First-principles data

compound; symmetry; case; theory; remark; result; lab value
Rh3Zn2Zr; P-3m1; neutral Rh_{Zn} center (site 3 of 3), supercell of 36 atoms; r²SCAN; -; DOS within ~0.4 eV of EF 0.456 states/eV per atom; -
MgSn5; P-62m; (10-10) facet, 9.8 Å thin film; HSE06; -; DOS within ~0.2 eV of EF 0.412 states/eV per atom; -
orthorhombic LaTiO3; Pnma; -; r2SCAN+D3(BJ); doubtful: the cells may be in different spin or electronic states, so their differences needn't come from the stated change; DOS within ~0.4 eV of EF 0.468 states/eV per atom; -
AlGaIn8P4Sb6; C2; -; r²SCAN; -; enthalpy of mixing ΔH_mix from the Imm2 end members In4AlP2Sb3 and In4GaP2Sb3 0.327 meV atom⁻¹; -
Cu2LaNi; P-1; (001) facet, 18.0 Å thin film; HSE12s; -; theoretical E_gap 0.00 eV; -
CdPb6Te7; I4/mmm; Ga_{Pb} center (site 2 of 3), 1 out of 12; HSE06; doubtful: it includes the strain energy of another functional's geometry; substitution energy 1.06 eV; -
AlCdCuHgSe4; I-4; -; B3PW91; -; theoretical E_gap 1.43 eV; -
L12 Pt3V; -; -; HSE06; -; "DOS within ~0.4 eV of EF 0.462 states/eV per atom; spin polarization ratio near the Fermi energy 33.79 %; maximum local spin moment 1.906 μ_B"; Pt3V (phase not stated): ordered moment = 1 μB (for V, 1.7 K, atomically ordered)
Ge2Nb3SiTi3; P-62m; -; r²SCAN; -; volume per atom 16.2 Å3/atom; -
As2Ga5N2P; R3m; (11-20) facet, 7.3 Å thin film; vdW-DF2; -; IP 5.44 eV; -
Cu17In2; R-3m; -; GGA-PBEsol; -; DOS within ~0.4 eV of EF 0.350 states/eV per atom; -
KMg4Bi3; P4/mmm; neutral Bi vacancy (4-fold site), 32-atom cell; r²SCAN; -; "theoretical widest gap in the density of states around EF 0.365 eV; theoretical energy of the lowest unoccupied state relative to the highest occupied state 0.000 eV"; -
FeSi-type AlPd; -; Zn_{Pd} center, 1 out of 16; HSE06; doubtful; substitution energy 1.52 eV; -
cobalt aluminide (CoAl); P3m1; -; r²SCAN; -; "DOS within ~0.2 eV of EF 0.532 states/eV per atom; spin polarization ratio near the Fermi energy -40.29 %; maximum local spin moment 1.775 μ_B"; -
Ag5Al7Cu2; P-6m2; Hg_{Al} center (site 4 of 4), 14.3% Hg doping; LDA; -; DOS within ~0.4 eV of EF 0.239 states/eV per atom; -
As2IrLaRh; Cmme; Si_{As} center (4-fold site), 1 out of 12; HSE06; doubtful: it includes the strain energy of another functional's geometry; substitution energy -0.41 eV; -